DFT results

silver tin selenide (AgSn2Se4) [Fd-3m] | r2SCAN+rVV10 | computed E_gap 0.0 eV
Sc6AsN2S3 [C2/m] | r2SCAN | computed E_gap 0.0 eV
lithium copper fluoride (LiCuF2) [R-3m] | HSE06 | computed E_gap 3.6 eV
scandium protactinium titanium oxide (ScPaTiO6) [P-31c] | HSE06 | computed E_gap 4.3 eV
MoO(HSO4)(SO4) [P2_1/c] | HSE06 | computed E_gap 3.5 eV
C6H6O3 [P-1] | HSE06 | computed E_gap 3.8 eV
intermetallic Ni3Zn22 [C2/m] | r2SCAN | computed E_gap 0.0 eV
ytterbium niobium oxide (YbNb2O6) [C2/m] | HSE06 | computed E_gap 0.8 eV